Calculated properties

- Co4Ir2TaTi (space group Pmm2, #25), neutral vacant cobalt site (site 2 of 4), 32-atom cell, chemical potentials of the pure elements: DFT (r2SCAN) formation energy 0.9 eV
- Pd8Sc2Te (space group P4/mmm, #123), neutral antisite palladium on the scandium sublattice, 33-atom cell, chemical potentials of the pure elements: r2SCAN+SOC (remark: doubtful: it includes the strain energy of another functional's geometry) formation energy 3.6 eV
- Ir9NiW2 (space group P4/mmm, #123), neutral antisite iridium on the nickel sublattice, 48-atom cell, chemical potentials of the pure elements: hybrid DFT (HSE06) (remark: doubtful: it includes the strain energy of another functional's geometry) formation energy 0.0 eV
- Hf2SSe5Ta, neutral vacant hafnium site (next to 2 S and 4 Se) in a sheet, 27-atom cell, chemical potentials of the pure elements: DFT (PBEsol) formation energy 5.5 eV
- CrCu2Ni9 (space group P4/mmm, #123), neutral antisite chromium on the nickel sublattice (site 3 of 4), 48-atom cell, chemical potentials of the pure elements: MACE-MPA-0 (machine-learned potential) formation energy 0.4 eV
- Br6Cs2FeNa (space group I4/mmm, #139), neutral helium interstitial, 30-atom cell, chemical potentials of the pure elements: DFT (PBEsol) (remark: not the ground state) formation energy 0.4 eV
- CdAs2 (cadmium diarsenide) (space group P41212, #92), neutral hydrogen interstitial, arsenic-rich, 24 atoms/cell: DFT-LDA (remark: doubtful: it includes the strain energy of another functional's geometry) formation energy 0.8 eV
- V (vanadium) (space group Pm-3n, #223), neutral lattice vacancy (12-fold site), 32-atom cell, chemical potentials of the pure elements: optPBE-vdW (remark: doubtful: it includes the strain energy of another functional's geometry) formation energy 2.3 eV
- CN3V2W2 (space group Fmm2, #42), neutral vacant vanadium site, 24-atom cell, chemical potentials of the pure elements: PET-OMat-S (machine-learned potential) formation energy 3.5 eV
- Cu2Ga7Y3 (space group C2/m, #12), neutral vacant gallium site (7-fold site), 36-atom cell, chemical potentials of the pure elements: DFT (r2SCAN) formation energy 1.6 eV
- La6P2RhS3 (space group C2/m, #12), neutral vacant phosphorus site, 36-atom cell, chemical potentials of the pure elements: DFT (r2SCAN) formation energy 4.3 eV
- Mg2NSnY (space group P4/mmm, #123), neutral vacant yttrium site, 30-atom cell, chemical potentials of the pure elements: BEEF-vdW (remark: doubtful: it includes the strain energy of another functional's geometry) formation energy 3.9 eV
- MgCoCrS4 (space group Imma), neutral Co vacancy, 28-atom cell, from the pure elements: DFT (r2SCAN) (remark: doubtful: it includes the strain energy of another functional's geometry) formation energy 3.9 eV
- Ge3HfN8Si2 (space group R3m, #160), neutral vacant silicon site (6-fold site), 28-atom cell, chemical potentials of the pure elements: DFT (r2SCAN) formation energy 9.6 eV
- Al3AsGa3Sb5 (space group Pm, #6), neutral vacant antimony site (site 5 of 5), 24-atom cell, chemical potentials of the pure elements: PET-MAD-S 1.6 (machine-learned potential) formation energy 3.7 eV
- RhPd2In4 (space group I4/mmm), neutral Rh vacancy, 28-atom cell, from the pure elements: DFT (r2SCAN) formation energy 0.9 eV